Computed values

Crystal; Space group; Case; Method; Result
Bi2OS2; P4/nmm; (001) surface; r2SCAN+rVV10; valence band maximum below the vacuum level 5.12 eV
TiMnH; P4/mmm; double counting: fixed, bands: pbesol, kelvin: 600; PBEsol+DMFT at 600 K with a fixed double counting; share of the density of states projected onto magnetic ions at the poorer gap edge in dynamical mean-field theory (0 if there is no gap or a wide band sets it) 0.00 %
Hf2CO2; #11; -; r2SCAN+rVV10; "volumetric mass density 11.92 g/cc; energy above the lowest-energy combination of other phases 97 meV atom⁻¹; cohesion energy 8.03 eV/atom; density of states at the Fermi energy 0.04 per eV per atom"
Si3PCl; #31; -; r2SCAN+rVV10; E_form -0.40 eV/atom
Zr8O10N2Se3; #166; -; HSE06 hybrid DFT; theoretical energy band gap 0.67 eV
WIn3N5; #4; -; r2SCAN meta-GGA; theoretical energy band gap 0.44 eV
V2TiO4; #10; -; r2SCAN+U; volume per atom 10.7 Å^3/atom
Cs7KTl4Mn4Br12Cl12; C2; -; HSE06 hybrid DFT; theoretical minimum direct energy gap 1.13 eV